DFT (PBEsol) run on NbVGa6 in C2/m, neutral vacancy on the gallium sublattice (next to 8 Ga, 2 Nb and 2 V), 24-site supercell finished: near-Fermi-level density of states (DOS, window half-width ≈ 0.4 eV) = 0.385 states/eV per atom
DFT (PBEsol) run on Al3S4 in Fd-3m (remark: doubtful) finished: near-Fermi-level density of states (DOS, window half-width ≈ 0.4 eV) = 0.223 states/eV per atom
DFT (PBEsol) run on TaRe in Cmmm, niobium incorporated on the tantalum sublattice, 1 out of 16 finished: near-Fermi-level density of states (DOS, window half-width ≈ 0.4 eV) = 0.523 states/eV per atom
DFT (r2SCAN) run on Zr3MoC4 in R-3m, neutral O interstitial, 32-atom cell finished: near-Fermi-level density of states (DOS, window half-width ≈ 0.4 eV) = 0.224 states/eV per atom